Simulation summary

Compound; Space group; System; Theory; Remark; WF [eV]; observed
C40 niobium disilicide (0001) surface; P6222, No. 180; 8.8 Å thick film; DFT (r2SCAN); -; 3.99; NbSi2 (P6222): work function 4.2 eV
ordered Zr0.5Ti0.5N (110) surface; P4/mmm, No. 123; 4.5 Å thick film; rVV10; -; 3.08; -
TlIn; R-3m; (11-20) surface, 8.7 Å film; DFT (PBE); -; 3.64; -
CoCuSi4; R-3m; (11-20) surface, 3.9 Å film; DFT (PBEsol); -; 4.48; -
SnSi3CGe3 (010) surface; Cm, No. 8; 11.4 Å thick film; BLYP; -; 3.98; -
Nb4S4Te3Se; -; sheet; DFT (PBEsol); doubtful; 5.44; -
WTa; -; (100)-oriented film, ca. 8 Å thick, outermost tantalum exchanged for niobium; DFT (r2SCAN); -; 3.89; -
orthorhombic platinum monosilicide (100) surface; -; 11.3 Å thick film; optB88-vdW; -; 5.19; PtSi (Pnma): work function 5.4 eV (300 K)
VIr; -; (110)-oriented film, ca. 8 Å thick, outermost iridium exchanged for platinum; DFT (r2SCAN); doubtful; 4.67; -
CrO2; -; (001) film, about 7 Å thick, with Se for the outermost O; DFT (PBEsol); -; 4.70; -
Ga2AlIn3S3Se3; -; As substitutional on Se in a sheet, 1 out of 9; vdW-DF; doubtful; 5.19; -
AlB2-type zirconium boride (11-20) surface; -; 7.8 Å thick film; DFT (PBE); -; 3.90; ZrB2 (P6/mmm): work function 3.7 eV (probably effective work function, type uncertain, thermionic emission)
Zr3Al; P63/mmc; (0001) surface, 10.0 Å film; DFT (PBEsol); -; 4.09; -
body-centered cubic elemental potassium (111) surface; -; 13.6 Å thick film; DFT (PBE); -; 2.19; K (A2 (bcc), Im-3m): work function 2.25 eV (photoelectric)
CrMo3C2N2; P-6m2; (11-20) surface, 4.2 Å film; DFT (PBEsol); doubtful; 4.15; -
3R-niobium(IV) sulfide; R3m, No. 160; nanosheet, 3L; DFT (LDA); -; 6.32; -
elemental tantalum (Ta); -; (110)-oriented film, ca. 14 Å thick, outermost tantalum exchanged for tungsten; DFT (PBE); -; 4.71; -
NbTi (110) surface; I41/amd, No. 141; 6.8 Å thick film; DFT (PBEsol); -; 4.65; -
hcp elemental ruthenium (10-10) surface; -; 7.0 Å thick film; PW91; -; 4.87; work function 4.6 eV (single crystal, (10-10) face, recommended from several methods)
AgO; P21/c; (001) surface, 5.4 Å film; DFT (r2SCAN); -; 6.12; -
PdAuCuSn2; P3m1; (11-20) surface, 8.9 Å film; DFT (PBEsol); -; 4.57; -
IrCoSi2; P21; (100) surface, 9.2 Å film; DFT (LDA); -; 4.92; -
Pt2InAs; Pmn21; (100) surface, 7.4 Å film; DFT (PBE); -; 4.59; -
ordered Ta0.5Nb0.5MoS4; -; nanosheet; DFT (PBEsol); -; 6.03; -
elemental rhodium (Rh); -; (111)-oriented film, film thickness ~9 Å; SCAN; -; 5.13; -
In3Pd2 (10-10) surface; P-3m1, No. 164; 4.0 Å thick film; DFT (PBE); -; 4.10; -
Mn3Ge (0001) surface; P63/mmc, No. 194; 8.2 Å thick film; DFT (PBEsol); -; 4.70; -
Mn2P2As3Cl3; P31m, No. 157; nanosheet, 2L; rev-vdW-DF2; doubtful; 5.98; -
W3Mo; Cmmm; (010) surface, 6.7 Å film; DFT (PBEsol); -; 4.88; -
Ru2TaTi (110) surface; P4/mmm, No. 123; 8.8 Å thick film; DFT (PBE); -; 4.56; -
Fe2YB2 (100) surface; I4/mmm, No. 139; 3.6 Å thick film; DFT (PBE); -; 3.20; -
zirconium (Zr); -; (10-10)-oriented film, film thickness ~11 Å; DFT (PBE); -; 3.81; -